Simulation summary

At the DFT-r2SCAN level, Cd6Se5Te (space group Cm) (+2.25% biaxial strain in the (010) plane, other dimensions held) shows a mean in-plane stress σ∥ (positive = tensile) of 2.266 GPa.
At the DFT (LDA) level, Sn2Ge2SeSTe2 (space group Pm) (-3% biaxial strain in the (001) plane) shows a mean in-plane stress σ∥ (positive = tensile) of -2.372 GPa.
According to DFT-PBEsol, hexagonal SrHfCu10 (space group P6/mmm, hexagonal) ((10-10)-plane biaxial strain: +1.5%) (remark: doubtful) has a mean in-plane stress σ∥ (positive = tensile) of 3.004 GPa.
According to DFT-PBE, Zn3SeTe2 (space group Cmc21) (+4.5% biaxial strain in the (001) plane, other dimensions held) has a mean in-plane stress σ∥ (positive = tensile) of 4.156 GPa.